Computed values

r²SCAN+rVV10 predicts that the strontium fluoride (111)–nickel(001) interface has a spacing of 2.17 Å. r²SCAN+rVV10 with HSE06 band edges gives the α-AlAsO4(0001)/orthorhombic disilicon dinitride oxide (010) heterojunction a valence offset (film less substrate) of -1.90 eV and a conduction offset (film less substrate) of -2.32 eV. r²SCAN+rVV10 predicts that I-42d CdSnP2(100) on Pnnm FeP2(101) has a work of separation of 1.76 J/m², a shortest distance across of 2.13 Å and an interface dipole of -0.05 eV. r²SCAN+rVV10 gives cubic calcium(100)/chalcopyrite-type CuPN2(101) (remark: this method failed a lab check: work of separation) a work of separation of 3.47 J/m².